Calculated properties

| Compound | Symmetry | Case | Method | Remark | Result |
|---|---|---|---|---|---|
| platinum | Fm-3m | bound vacancy–boron pair | r²SCAN+rVV10 on rescaled r²SCAN geometries | not checked against measurements; run without spin, though r2SCAN would give the crystal moments | base-10 logarithm of the number of vacancies per host atom needed to bind half of the boron atoms at 100 °C -4.2; base-10 logarithm of the number of vacancies per host atom needed to bind half of the boron atoms at 400 °C -2.7; base-10 logarithm of the number of vacancies per host atom needed to bind half of the boron atoms at 800 °C -2.0 |
| hydroxylated wurtzite ZnO(0001), with 5.6 bridging OH per nm² | - | band of the bend of OH bonded to three Zn (the higher in wavenumber of 2 such; 9 modes per cell), 1.1 nm² cell | PBEsol | such values missed their lab check in r2SCAN+rVV10; the slab has an unscreened polarization field | intensity-weighted band center in the harmonic approximation 585 cm^-1 |